Simulation summary

Formula	Space group	System	Theory	Remark	Relaxation energy in charge state 0, from the equilibrium geometry of charge state -1 [eV]	Electron–phonon coupling strength (Huang–Rhys factor) in charge state 0, from the geometry of charge state -1	Effective vibrational quantum ħΩ at charge 0 along the generalized coordinate Q between charge states 0 and -1 [meV]	Effective vibrational quantum ħΩ at charge -1 along the generalized coordinate Q between charge states 0 and -1 [meV]
HfZrO4	Pc	Si on Hf's site, net spin 0 μB at charge 0 and 1 μB at charge -1, in a metastable form at charge 0	HSE06	such values missed their lab check	2.10	46	42	26